Computed values

MoPt₂(011) slab [Immm], Pt termination above Mo; r2SCAN; surface energy: 2.82 J m⁻²
HfO2 [Pca21], Si on Hf's site next to Si on Hf's site; PBE0 (remark: the host may rearrange around Si_Hf–Si_Hf(+2)); association energy (Si_Hf¹⁺ + Si_Hf¹⁺ -> (Si_Hf–Si_Hf)²⁺, energy cost of separating the pair): 0.75 eV
LiH [Fm-3m], Mg on Li's site, in the growth that favours it most; r2SCAN with HSE06 band edges (remark: further charges may be stable); formation energy (charge +1, Fermi level at VBM): -2.24 eV; formation energy (charge 0, Fermi level at VBM): 1.71 eV
CoFeGa(110) slab [I4mm], CoFeGa termination above CoFeGa; r2SCAN; half the trace of the surface stress tensor (tensile positive): 3.2 N/m
O₂RbTm [R3̄m], C-for-O substitution; r2SCAN with HSE06 band edges (remark: further charges may be stable); number of unpaired electrons (q = +4): 0.00; number of unpaired electrons (q = 0): 2; number of unpaired electrons (q = -1): 1; number of unpaired electrons (q = -2): 0.00
GeMgO₆Te [P3̄1c], neutral vacancy on the Mg sublattice, Mg-rich conditions; r2SCAN; ΔEf: 11.29 eV
F₁₀NbSb(010) slab [P1̄], F termination above F and F; r2SCAN+rVV10; surface energy: 0.12 J m⁻²
SnTi₃(110) slab [Pm3̄m], a half-occupied layer of Ti termination above TiSn; r2SCAN; surface energy: 1.76 J m⁻²
YAM [P2₁/c], neutral vacancy on the Al sublattice, Wyckoff 4e, x = 0.46, y = 0.17, z = 0.12, aluminum-rich growth conditions; r2SCAN; ΔEf: 11.14 eV
Al₃CoMn₂(103) slab [P4/mmm], MnAl termination above CoAl; r2SCAN; m_loc of the uppermost Mn sites: 3.72 μB; m_loc of the uppermost Co sites: 0.95 μB
PNF2 [Cmc21], F vacancy; DD-RSH-CAM (remark: further charges may be stable); charge-state transition level (1+/0) referenced to the VBM: 3.81 eV; charge-state transition level (1+/0) under the CBM: 6.83 eV; charge-state transition level (0/1-) referenced to the VBM: 6.02 eV; charge-state transition level (0/1-) under the CBM: 4.61 eV
Na₃O₃Sb [I4̄3m], C-for-O substitution, optimal growth conditions for forming the defect; r2SCAN with HSE06 band edges; E_form (EF at midgap): 4.32 eV